Calculated properties

With HSE06, we obtain for a Rh(Ti) center in TiZrPb₂O₆ (R3m, #160) (remark: less sure for a partly filled d or f shell; the carriers may be the host's own; a charge may not be stable; the host's gap is unsure) a transition level above valence band (-1/-3) of 3.39 eV and a transition level below conduction band (-1/-3) of 0.53 eV. Calculations on the V_N–Ar complex in AlTiN₂ (I4₁/amd, #141) (Ar next to 3 Al, 3 Ti and 10 N, vacancy formation included, Ar from Ar gas, removed N referenced to the pure element) with r2SCAN (remark: not checked against measurements) yield a solution energy (without zero-point energy) of 12.39 eV and a solution energy (with zero-point energy) of 12.45 eV.